DFT results

Calculations on CaScAu₂Ga₂ (P-3m1, trigonal) (at 2 GPa) with GGA-PBEsol yield a volume of 19.1 A^3/atom. With MACE-MPA-0 (machine-learned potential), we obtain for Ti₄Mo₃Cu (Pmmm, orthorhombic) a volume of 15.5 A^3/atom.